First-principles data

Calculations on trigonal InGaMo$_{2}$O$_{8}$ [P$\bar{3}$m1] with PET-MAD-S 1.6 (machine-learned potential) yield an elastic constant C$_{44}$ of 17.99 GPa, a Poisson's ratio (Voigt–Reuss–Hill average) of 0.256, a polycrystalline longitudinal sound velocity of 4.116 km s⁻¹, a polycrystalline shear wave velocity of 2.357 km s⁻¹ and a Debye characteristic temperature from elastic data of 304.6 K.
With HSE06, we obtain for monoclinic Si$_{2}$GeO$_{6}$ [Cc] (remark: doubtful: it includes the strain energy of another functional's geometry) a mixing energy relative to SiO$_{2}$ and GeO$_{2}$ in the C2/c structure of 7.315 meV per atom.
With r2SCAN, we obtain for cubic Ba$_{2}$AlNbO$_{6}$ [Fm$\bar{3}$m] a volume of 12.7 Å^3/atom.
With LDA, we obtain for ilmenite NiTiO$_{3}$ (remark: not the ground state) a calculated bandgap of 0.58 eV.